Simulation summary

Ga2Ag2S3Te [C2, no. 5], +0.75% (010) biaxial strain by HSE06 -> length of lattice vector a 12.27 Å, cell parameter along the b axis 5.780 Å, unit-cell edge length c 6.092 Å, ρ 5.019 g/cm³, average nearest-neighbor distance 2.409 Å, shortest bond length from Ag to its first coordination sphere 2.569 Å
HgCu2SiS4 [I-42m, no. 121] by r2SCAN50+SOC -> calculated Eg^dir 4.207 eV
ZrN [P-62m] by TPSS -> D(E) averaged from about 0.2 eV below to about 0.2 eV above EF 0.694 states/eV per atom
AlNi2Mg [P6_3/mmc, no. 194] by HSEsol -> D(E) averaged from about 0.2 eV below to about 0.2 eV above EF 0.336 states/eV per atom
AlGaPSb [Pmm2, no. 25] by PET-MAD-S 1.6 (machine-learned potential) -> Debye temperature ΘD from the average sound velocity 331.6 K
Fr6H2Br3Cl [Cm, no. 8] by PBE0+SOC -> calculated band-gap energy 4.21 eV
Y2InS [R-3m] by PBEsol -> lowest zone-center optical phonon frequency (negative if imaginary) 95.10 1/cm
CuIrBa2 [R3m, no. 160], under 2 GPa by r2SCAN (remark: without LO-TO splitting) -> highest-frequency Γ mode without LO–TO splitting 202 1/cm
ordered AlAs0.25Sb0.75 [P3m1, no. 156], uniaxial strain ε = -1.5% along [0001] by r2SCAN -> average transverse strain 0.296 %
CuNi2Co [R-3m, no. 166] by PBEsol -> longitudinal sound speed in the polycrystalline material 6.072 km s⁻¹, speed of sound (shear waves, polycrystal) 3.227 km s⁻¹, Debye temperature ΘD from the average sound velocity 488.8 K
Al2AgZn [P4/mmm, no. 123] by PBEsol -> lowest zone-center optical phonon frequency (negative if imaginary) 47.08 1/cm
MgH4O2Br2 [C2/m, no. 12], in the unit cell of MgH4O2I2 by PBEsol (remark: without LO-TO splitting) -> highest-frequency Γ mode without LO–TO splitting 3508 1/cm